Simulation summary

r2SCAN meta-GGA predicts that H1 N1 Zn2 in Fddd has a cell volume per atom of 10.3 Å^3/atom.

DFT-LDA gives the neutral tin vacancy (site 1 of 3) in Ge3 Si8 Sn3 in R3m (supercell size: 42 atoms, reference: pure elements) (remark: doubtful: it includes the strain energy of another functional's geometry) a formation enthalpy of 2.51 eV.